We ran DFT-LDA on TiMnAlGa (I4/mmm, tetragonal) (remark: doubtful: it includes the strain energy of another functional's geometry) and found that its formation energy referenced to the P4/mmm phases of TiMnAl2 and TiMnGa2 is -5.470 meV per atom.